Simulation summary

At the spin-polarised G₀W₀@HSE06 level, NaCrO2 (I-4) (start: HSE06) shows an energy of the lowest unoccupied d state relative to the CBM (G0W0 on HSE06) of 0.00 eV.